Calculated properties

1. the gas-phase reaction TiI4 → TiI3 + I: a collision-limit estimate on r²SCAN-D4//PBE0-D3(BJ) (remark: not checked against measurements) log10 of an upper bound on the high-pressure rate constant in s⁻¹ (200 °C) -10.7, log10 of an upper bound on the high-pressure rate constant in s⁻¹ (300 °C) -5.8, log10 of an upper bound on the high-pressure rate constant in s⁻¹ (400 °C) -2.3
2. the gas-phase reaction BH2(NH2) → BH2 + NH2: a collision-limit estimate on r²SCAN-D4//PBE0-D3(BJ) (remark: not checked against measurements) log10 of an upper bound on the high-pressure rate constant in s⁻¹ (200 °C) -44.2, log10 of an upper bound on the high-pressure rate constant in s⁻¹ (300 °C) -33.2, log10 of an upper bound on the high-pressure rate constant in s⁻¹ (400 °C) -25.5
3. gas-phase reaction SnMe3(OtBu) → SnMe3 + OtBu: a collision-limit estimate on ωB97M-V//PBE0-D3(BJ) (remark: not checked against measurements) log10 of an upper bound on the high-pressure rate constant in s⁻¹ (200 °C) -19.1, log10 of an upper bound on the high-pressure rate constant in s⁻¹ (300 °C) -12.4, log10 of an upper bound on the high-pressure rate constant in s⁻¹ (400 °C) -7.7
4. gas-phase reaction [GaH2F]2 → 2 GaH2F: a collision-limit estimate on ωB97M(2)//PBE0-D3(BJ) (remark: not checked against measurements) log10 of an upper bound on the high-pressure rate constant in s⁻¹ (200 °C) 0.7, log10 of an upper bound on the high-pressure rate constant in s⁻¹ (300 °C) 3.7, log10 of an upper bound on the high-pressure rate constant in s⁻¹ (400 °C) 5.8
5. gas-phase reaction MoF4Cl → MoF3Cl + F: a collision-limit estimate on ωB97M-V//PBE0-D3(BJ) (remark: not checked against measurements) log10 of an upper bound on the high-pressure rate constant in s⁻¹ (200 °C) -23.3, log10 of an upper bound on the high-pressure rate constant in s⁻¹ (300 °C) -16.2, log10 of an upper bound on the high-pressure rate constant in s⁻¹ (400 °C) -11.2
6. gas-phase reaction GeEt3 → GeEt2 + Et: a collision-limit estimate on PBE0-D3(BJ) (remark: not checked against measurements) log10 of an upper bound on the high-pressure rate constant in s⁻¹ (200 °C) -1.7, log10 of an upper bound on the high-pressure rate constant in s⁻¹ (300 °C) 2.1, log10 of an upper bound on the high-pressure rate constant in s⁻¹ (400 °C) 4.7
7. the gas-phase reaction ZrCl3(NHMe) → ZrCl3 + NHMe: a collision-limit estimate on CCSD(T)//PBE0-D3(BJ) (remark: not checked against measurements) log10 of an upper bound on the high-pressure rate constant in s⁻¹ (200 °C) -25.1, log10 of an upper bound on the high-pressure rate constant in s⁻¹ (300 °C) -17.5, log10 of an upper bound on the high-pressure rate constant in s⁻¹ (400 °C) -12.2
8. gas-phase reaction Ga(dmae)3 → Ga(dmae)2 + dmae, dmae: 2-dimethylaminoethoxo: a collision-limit estimate on PBE0-D3(BJ) (remark: not checked against measurements) log10 of an upper bound on the high-pressure rate constant in s⁻¹ (200 °C) -19.9, log10 of an upper bound on the high-pressure rate constant in s⁻¹ (300 °C) -12.7, log10 of an upper bound on the high-pressure rate constant in s⁻¹ (400 °C) -7.7
9. gas-phase reaction SiHMe(OEt)2 → SiMe(OEt)2 + H: a collision-limit estimate on CCSD(T)//PBE0-D3(BJ) (remark: not checked against measurements) log10 of an upper bound on the high-pressure rate constant in s⁻¹ (200 °C) -27.4, log10 of an upper bound on the high-pressure rate constant in s⁻¹ (300 °C) -19.7, log10 of an upper bound on the high-pressure rate constant in s⁻¹ (400 °C) -14.3
10. gas-phase reaction As(vinyl)Cl2 → AsCl2 + vinyl: a collision-limit estimate on ωB97M-V//PBE0-D3(BJ) (remark: not checked against measurements) log10 of an upper bound on the high-pressure rate constant in s⁻¹ (200 °C) -13.0, log10 of an upper bound on the high-pressure rate constant in s⁻¹ (300 °C) -7.4, log10 of an upper bound on the high-pressure rate constant in s⁻¹ (400 °C) -3.5
11. gas-phase reaction Ca(OAc)2 → Ca(OAc) + OAc: a collision-limit estimate on ωB97M-V//PBE0-D3(BJ) (remark: not checked against measurements) log10 of an upper bound on the high-pressure rate constant in s⁻¹ (200 °C) -42.8, log10 of an upper bound on the high-pressure rate constant in s⁻¹ (300 °C) -31.9, log10 of an upper bound on the high-pressure rate constant in s⁻¹ (400 °C) -24.3
12. gas-phase reaction Ir(allyl)(C2H4)2 → Ir(C2H4)2 + allyl: a collision-limit estimate on ωB97M(2)//PBE0-D3(BJ) (remark: not checked against measurements; far from the other functionals) log10 of an upper bound on the high-pressure rate constant in s⁻¹ (200 °C) -13.2, log10 of an upper bound on the high-pressure rate constant in s⁻¹ (300 °C) -7.5, log10 of an upper bound on the high-pressure rate constant in s⁻¹ (400 °C) -3.5